Simulation summary

O$_{9}$PuRb$_{2}$Si$_{3}$ (#176); r²SCAN+U; heat of formation -3.07 eV atom⁻¹
Al$_{4}$RuSc (#51); r2SCAN meta-GGA; L* value 78; color coordinate a* 2; CIE 1976 b* coordinate 5; C* (CIELAB color) 5
CuInPdPt (#216); r2SCAN meta-GGA; optical absorption per unit volume of a small spherical particle in water between 400 and 700 nm 27 μm²/μm³; optical absorption per unit volume of a small spherical particle in water between 700 and 1350 nm 5.4 μm²/μm³
Co$_{2}$Ir$_{3}$Rh (#166); r2SCAN meta-GGA; N_3d(E$_{F}$) of Co in states/(eV·Co atom) 0.98; N_4d(E$_{F}$) of Rh in states/(eV·Rh atom) 1.02; N_5d(E$_{F}$) of Ir in states/(eV·Ir atom) 1.05
Ba$_{3}$MgO$_{9}$Rh$_{2}$ (#194); r2SCAN meta-GGA; magnesium electric field gradient (V$_{zz}$) 0.28 ×10²¹ V/m²; Mg quadrupolar asymmetry parameter η$_{Q}$ 0.12; magnitude of the Mg quadrupole coupling constant 1.33 MHz; highest pure quadrupole resonance frequency of magnesium 0.398 MHz; rhodium electric field gradient (V$_{zz}$) -5.82 ×10²¹ V/m²; Rh quadrupolar asymmetry parameter η$_{Q}$ 0.83
Br$_{4}$MnTl$_{2}$ (#11); r²SCAN+U+rVV10; electron effective mass m$_{n}$* (density of states) 0.92 mₑ; N$_{C}$ (300 K) 2.2e+19 cm⁻³; ΔE to next CB (same spin) 0.11 eV; hole effective mass m$_{h}$* 2.2 mₑ; hole DOS effective mass 5.9 mₑ; effective density of states in the valence band at 300 K 3.6e+20 cm⁻³
As$_{6}$Ge$_{6}$Na (#12); r2SCAN meta-GGA; shortest Ge–Ge bond length 2.45 angstrom; shortest Ge–As distance 2.46 angstrom; shortest Na–As distance 3.11 angstrom
LaPtAg (Pmma); r2SCAN meta-GGA; reflectance at a wavelength of 450 nm 47 %; reflectance at a wavelength of 550 nm 45 %; reflectance at a wavelength of 633 nm 44 %; reflectance at a wavelength of 650 nm 45 %
Al$_{2}$Ca$_{5}$P$_{6}$ (#55); r²SCAN shifted to the HSE06 gap; computed offset of the absorption onset above the band gap 0.10 eV; E$_{onset}$ (direct absorption, α = 10/μm) 2.69 eV; linear absorption coefficient (direct transitions, 589 nm) 2.1 per μm; ideal solar conversion efficiency of a 0.5 micron thick PV cell without phonon-assisted absorption 25.8 %
BiMg$_{6}$Sn$_{5}$ (#71); r2SCAN meta-GGA; DOS at E$_{F}$ with SOC 0.41 per eV per atom
Fr2AgCl7 (I4/mmm); r²SCAN+rVV10; hull distance 6 meV per atom; ρ 4.38 g/cc; formation energy per atom including spin-orbit coupling -1.230 eV atom⁻¹
Cs2Ca2InCl7 (I4/mmm); r²SCAN+rVV10; heat of formation -2.35 eV atom⁻¹
IrZn$_{2}$ (#62); r2SCAN meta-GGA; Im ε$_{inter}$ at ħω = 3 eV 12; Im ε$_{inter}$ at ħω = 5 eV 12
Ag$_{2}$Al$_{9}$Y$_{3}$ (#71); r2SCAN meta-GGA; ρλ figure of merit along the worst transport axis 42.7 ×10⁻¹⁶ Ω m²
LaMg$_{11}$Pt (#12); r2SCAN meta-GGA; B$_{0}$ 48 GPa
Ca2MnPt3Ga4 (P-4m2); r2SCAN meta-GGA; intraband plasma frequency 3.43 eV; Fermi-surface rms average of v$_{F}$ 4.22 ×10⁵ m/s; ρλ 18.6 ×10⁻¹⁶ Ω m²; lowest Drude plasma frequency 2.38 eV; largest intraband plasma frequency 3.85 eV; ρλ product along the best axis 14.7 ×10⁻¹⁶ Ω m²
ZrCo6Ga6 (Immm); r2SCAN meta-GGA; zirconium electric field gradient (V$_{zz}$) -3.46 ×10²¹ V/m²; Zr quadrupolar asymmetry parameter η$_{Q}$ 0.32; magnitude of the Zr quadrupole coupling constant 14.7 MHz; highest pure quadrupole resonance frequency of zirconium 4.33 MHz
AuPd$_{2}$Te$_{3}$ (#164); r2SCAN meta-GGA; N(E$_{F}$) 0.37 per eV per atom
CrCu$_{2}$S$_{8}$Ti$_{3}$ (#166); r2SCAN meta-GGA; intraband plasma frequency 1.77 eV; Fermi-surface rms average of v$_{F}$ 2.47 ×10⁵ m/s; ρλ 40.9 ×10⁻¹⁶ Ω m²; lowest Drude plasma frequency 1.13 eV; largest intraband plasma frequency 2.01 eV; ρλ product along the best axis 32.0 ×10⁻¹⁶ Ω m²
Li$_{3}$S$_{6}$Sc$_{2}$U (#12); r2SCAN meta-GGA; absolute value of the spin moment μ$_{S}$ at the U site (SOC included) 2.23 μB; total m$_{s}$ (with SOC) 2.88 μB per formula unit
Cu$_{2}$Sc$_{7}$Te$_{2}$ (#44); r2SCAN meta-GGA; normalized volume derivative of the magnetic moment, (V/M)(dM/dV) 1.41; bulk modulus 73.8 GPa
LaPd$_{4}$Sn$_{2}$Sr (#187); r2SCAN meta-GGA (remark: metallic, and in good metals electrons carry most of the heat); B/G 2.24; speed of sound (longitudinal) 3.60 km/s; shear-wave speed c$_{s}$ 1.90 km/s; average speed of sound 2.13 km/s; Debye temp. 222 K; theoretical minimum κ$_{L}$ 0.51 W/m-K
Se$_{3}$Sr$_{2}$Zn (#62); r²SCAN+rVV10 shifted to the HSE06 gap; E$_{onset}$ (direct absorption, α = 1/μm) 2.97 eV; computed offset of the absorption onset above the band gap 0.08 eV; E$_{onset}$ (direct absorption, α = 10/μm) 3.66 eV; linear absorption coefficient (direct transitions, 589 nm) 0.00 per μm; ideal solar conversion efficiency of a 0.5 micron thick PV cell without phonon-assisted absorption 4.8 %
Cl$_{6}$H$_{5}$O$_{2}$Sb (#15); r²SCAN+rVV10; B$_{0}$ 13 GPa